DFT results

Y4SnC2S in P-6m2 was studied in r²SCAN, where its density of states at the Fermi level equals 0.16 per eV per atom.